DFT-r2SCAN gives the 24 In atoms in InGaZnO₄ quenched into the amorphous state at 270 K ps⁻¹ (pristine structure from quench run 7) (remark: not checked against measurements; a learned potential made the glass) a SD over atoms of the In 1s chemical shift (initial state) of 0.26 eV, a lowest initial-state In 1s BE shift relative to the site average of -0.56 eV and a highest In 1s binding energy shift from the atoms' average in the initial-state approximation of 0.50 eV.